With ωB97X-D3(BJ), we obtain for the gas-phase reaction Ni(dmap)2 + H → Ni(CH₃N(CH₃)CH₂CH(CH₂)O)(dmap) + H₂ (dmap: 1-dimethylamino-2-propoxide) (remark: spin-contaminated) a ΔS‡ (298 K, 1 bar, doublet path, vs. separated reactants) of -87.9 J/(mol K) and a ZPVE term in the enthalpy barrier for the doublet channel with respect to infinitely separated reactants of -6.3 kJ mol⁻¹. Calculations on one CH4 molecule in amorphous SiO₂ (densified) (at the transition state in the bottleneck of one simulation cell, within a ring of 7 Si and 7 O, centered 1.84 Å from the nearest atom of the unperturbed glass, shortest contact H···O 1.82 Å) with r2SCAN+rVV10 (remark: the glass is a bond-switching model) yield a net charge of the molecule from Bader analysis of -0.02 e, a maximum bond length in the molecule of 1.080 Å, a displacement of the most displaced atom of the amorphous host of 0.77 Å and a deformation energy of the glass of 1.45 eV. Calculations on gaseous Ta(tBu)F4 (name: (tert-butyl)tetrafluorotantalum) with ωB97X-D3(BJ) yield a max. bond angle F-Ta-F of 172 deg. With r²SCAN, we obtain for an O atom (bonded to 1 In, 1 Ga and 2 Zn; 2.94 Å from the defect) at an O vacancy holding one H (charge +1; as H on metal; the missing O was bonded to 1 In and 2 Ga; nearest metals Ga at 2.1 Å, Ga at 2.4 Å, In at 2.7 Å, Zn at 3.2 Å and Zn at 3.2 Å) in amorphous In-Ga-Zn oxide (In:Ga:Zn = 2:1:2) (remark: not checked against measurements; a learned potential made the glass; without the cell's charged background, about 0.2 eV higher per unit of positive charge; with the core hole its sign may differ) an initial-state chemical shift of the O 1s binding energy from its mean in the defect-free film of -0.09 eV and a ΔE_B(O 1s, initial state) with respect to the same site in the defect-free cell of -0.19 eV. With GGA-PBEsol, we obtain for Be-doped rock-salt MgO (5 Be replacing Mg in 16 formula units) (lowest-energy configuration found, zero stress, space group P1, pseudocubic axes a ≤ b ≤ c, single-domain response at 0 K and constant strain) (remark: the same calculation in r2SCAN+rVV10 missed its lab check; the rock-salt cell is probably only metastable; r2SCAN+rVV10 misses the rise in permittivity seen in real (Be,Mg)O films) a lowest principal static dielectric constant of 8.76, a middle principal value of the diagonalised static permittivity tensor of 9.10 and a maximum principal static relative permittivity of 12.6. Calculations on an oxygen vacancy in an O-excess (5.6 nm⁻²) stack of monoclinic HfO₂(010) between Mo(110) electrodes (distance to the outermost electrode plane 4.5 Å, interface 1, in HfO₂ (monoclinic), coordination 3 Hf, sheet density 9.4×10¹³ cm⁻²) with r²SCAN (remark: one site in one model; another charge is nearly as low) yield a charge state of the defect when the electrode sets the Fermi level of 2 e, a ΔN_Bader of the electrode due to the defect (positive for electrons gained) of 0.93 and a d_min(Hf–Hf) across the vacancy of 3.65 Å. With r2SCAN-D4//ωB97X-D3(BJ), we obtain for the gas-phase dissociation CH2=CHCN → CH2CCN + H (parent molecule: acrylonitrile) (remark: not checked against measurements) a bond strength (BDE, 0 K) of 4.12 eV. Calculations on CuYSi (P6₃/mmc) (r2SCAN-relaxed structure) with LAK + Boltzmann transport with a constant mean free path (remark: not checked against measurements) yield a [ρ(B) − ρ(0)]/ρ(0) (orbital, B ⊥ J, mean of three axes, Bλ = 100 T nm) of 2.0 %, a [ρ(B) − ρ(0)]/ρ(0) (orbital, B ⊥ J, mean of three axes, Bλ = 1000 T nm) of 69 %, a longitudinal orbital magnetoresistance Δρ/ρ at Bℓ = 100 T nm, averaged over three axes of 0.27 % and a longitudinal orbital magnetoresistance Δρ/ρ at Bℓ = 1000 T nm, averaged over three axes of 5.4 %.